Computed values

TASK predicts that Sr4Au4AsPBi2 in P3m1, #156 has a theoretical band gap of 0.00 eV.